{"formula": "wurtzite AlN", "sg": "P63mc", "case": "B on Al's site next to Sc on Al's site, charge +1, Cs symmetry", "xc": "RPBE at r2SCAN's lattice", "average B–N bond length over 3 bonds to the defect B [Å]": 1.515}